Within HSE06 hybrid DFT, Rb<sub>2</sub>Zn<sub>3</sub>(SeO<sub>3</sub>)<sub>4</sub> in P2<sub>1</sub>/c, #14 is found to have a theoretical bandgap of 5.67 eV.